At the r2SCAN meta-GGA level, LiLu2TaO6 [Pmn21] shows a ρ of 8.24 g/cm3, a ΔE vs. competing phases of 8 meV/atom and an atomization energy per atom of 6.93 eV/atom. According to r2SCAN meta-GGA, Al3 Fe1 Os4 [P4/mmm, #123] has a ρ of 13.98 g/cm3, a ΔE vs. competing phases of 42 meV/atom, an atomization energy per atom of 6.30 eV/atom and a D(EF) of 0.53 per eV per atom. According to r2SCAN meta-GGA, In1 Li1 Se2 [R3̄m, #166] has a ρ of 5.35 g/cm3 and an atomization energy per atom of 3.24 eV/atom. In experiments on In1 Li1 Se2 (orthorhombic, Pna21), the density is 4.47 g/cm³. According to r2SCAN meta-GGA, Ni1 Sc4 Zn1 [F4̄3m, #216] has a ρ of 4.28 g/cm3, a ΔE vs. competing phases of 9 meV/atom, an atomization energy per atom of 4.01 eV/atom and a D(EF) of 1.24 per eV per atom. According to r2SCAN meta-GGA, Hf1 Os3 Si2 Zr3 [P6̄2m, #189] has a ρ of 11.50 g/cm3, an atomization energy per atom of 7.06 eV/atom and a D(EF) of 0.624 per eV per atom. At the r2SCAN meta-GGA level, GdTi4Fe5 [P4/mmm] shows a ρ of 6.95 g/cm3, a ΔE vs. competing phases of 128 meV/atom, an atomization energy per atom of 4.68 eV/atom and a D(EF) of 0.85 per eV per atom. According to r²SCAN+rVV10, Al2 Mg1 Se4 [R3̄m, #166] has a ρ of 3.90 g/cm3, a ΔE vs. competing phases of 23 meV/atom and an atomization energy per atom of 4.00 eV/atom. At the r²SCAN+U level, PrCuO3 [Pnma] shows a ρ of 7.33 g/cm3 and a ΔE vs. competing phases of 23 meV/atom. At the r²SCAN+rVV10 level, In3 Sc1 Se6 [P3m1, #156] shows a ρ of 5.30 g/cm3, a ΔE vs. competing phases of 13 meV/atom and an atomization energy per atom of 3.82 eV/atom. At the r2SCAN meta-GGA level, La2 N8 Ti4 Zr1 [I4/mmm, #139] shows a ρ of 5.90 g/cm3, an atomization energy per atom of 6.39 eV/atom and a D(EF) of 0.266 per eV per atom. At the r2SCAN meta-GGA level, In1 Mg1 N1 [P3̄m1, #164] shows a ρ of 5.05 g/cm3, a ΔE vs. competing phases of 138 meV/atom, an atomization energy per atom of 3.36 eV/atom and a D(EF) of 0.16 per eV per atom. At the r²SCAN+rVV10 level, TiCoNi2Sb4 [P2/m] shows a ρ of 8.15 g/cm3, an atomization energy per atom of 4.11 eV/atom and a D(EF) of 0.446 per eV per atom. According to r²SCAN+rVV10, CoSe2 [P-3m1] has a ρ of 6.76 g/cm3, a ΔE vs. competing phases of 55 meV/atom, an atomization energy per atom of 3.77 eV/atom and a D(EF) of 0.55 per eV per atom. In the lab, CoSe2 (Pa-3) shows a density of 7.1618 g/cm³ (300 K). According to r2SCAN meta-GGA, LaThCo4B4 [Cmmm] has a ρ of 8.41 g/cm3, a ΔE vs. competing phases of 14 meV/atom, an atomization energy per atom of 5.80 eV/atom and a D(EF) of 0.31 per eV per atom. At the r2SCAN meta-GGA level, Cr1 Ni3 [I4/mmm, #139] shows a ρ of 8.67 g/cm3, a ΔE vs. competing phases of 20 meV/atom, an atomization energy per atom of 4.34 eV/atom and a D(EF) of 1.00 per eV per atom. According to r²SCAN+U+rVV10, O6 V2 Zr1 [Pbca, #61] has a ρ of 4.10 g/cm3 and a ΔE vs. competing phases of 31 meV/atom. According to r²SCAN+rVV10, FeGeS2 [P-1] has a ρ of 4.99 g/cm3, a ΔE vs. competing phases of 128 meV/atom, an atomization energy per atom of 4.09 eV/atom and a D(EF) of 0.17 per eV per atom. According to r²SCAN+rVV10, In2 Pt1 Se5 [I4₁, #80] has a ρ of 6.63 g/cm3, a ΔE vs. competing phases of 28 meV/atom and an atomization energy per atom of 3.67 eV/atom. According to r2SCAN meta-GGA, Ba1 O4 Ru1 [P2₁/c, #14] has a ρ of 4.85 g/cm3, a ΔE vs. competing phases of 2 meV/atom and an atomization energy per atom of 5.09 eV/atom. According to r2SCAN meta-GGA, LiY [Pm-3m] has a ρ of 3.04 g/cm3, a ΔE vs. competing phases of 153 meV/atom, an atomization energy per atom of 2.70 eV/atom and a D(EF) of 1.11 per eV per atom. At the r2SCAN meta-GGA level, Co3 Cu1 Ge4 La2 [P4̄m2, #115] shows a ρ of 7.63 g/cm3, a ΔE vs. competing phases of 11 meV/atom, an atomization energy per atom of 4.69 eV/atom and a D(EF) of 0.49 per eV per atom. At the r2SCAN meta-GGA level, N5 Nb1 Ni1 Ti2 [C2/m, #12] shows a ρ of 6.06 g/cm3, an atomization energy per atom of 6.05 eV/atom and a D(EF) of 0.032 per eV per atom. According to r2SCAN meta-GGA, Ba2 Cu1 Ta1 Te5 [P1̄, #2] has a ρ of 6.14 g/cm3, a ΔE vs. competing phases of 88 meV/atom, an atomization energy per atom of 4.08 eV/atom and a D(EF) of 0.19 per eV per atom. According to r2SCAN meta-GGA, CuScO3 [R3c] has a ρ of 4.99 g/cm3, a ΔE vs. competing phases of 83 meV/atom and an atomization energy per atom of 5.45 eV/atom. At the r2SCAN meta-GGA level, Be4BC2N [R-3m] shows a ρ of 2.28 g/cm3, a ΔE vs. competing phases of 279 meV/atom and an atomization energy per atom of 5.46 eV/atom. According to r2SCAN meta-GGA, O5 Sr3 Ta1 [P4/mbm, #127] has a ρ of 6.28 g/cm3, a ΔE vs. competing phases of 104 meV/atom, an atomization energy per atom of 6.07 eV/atom and a D(EF) of 0.18 per eV per atom. At the r²SCAN+rVV10 level, In3 S6 Sc1 [R3, #146] shows a ρ of 4.43 g/cm3, a ΔE vs. competing phases of 29 meV/atom and an atomization energy per atom of 4.17 eV/atom. At the r²SCAN+rVV10 level, Zn2BeTe3 [P31] shows a ρ of 5.52 g/cm3, a ΔE vs. competing phases of 8 meV/atom and an atomization energy per atom of 2.95 eV/atom. According to r2SCAN meta-GGA, Gd2 Ge2 Sc1 [P4/mbm, #127] has a ρ of 7.16 g/cm3, a ΔE vs. competing phases of 30 meV/atom, an atomization energy per atom of 4.85 eV/atom and a D(EF) of 0.35 per eV per atom. At the r²SCAN+rVV10 level, 1T-Sc₂CCl₂ shows a ρ of 3.18 g/cm3, a ΔE vs. competing phases of -58 meV/atom and an atomization energy per atom of 5.61 eV/atom. According to r2SCAN meta-GGA, Lu2 Mo1 O5 [Pnma, #62] has a ρ of 8.42 g/cm3, a ΔE vs. competing phases of 162 meV/atom and an atomization energy per atom of 6.63 eV/atom. According to r²SCAN+U, Cu1 Hg1 O2 [P2₁/c, #14] has a ρ of 9.47 g/cm3 and a ΔE vs. competing phases of 42 meV/atom.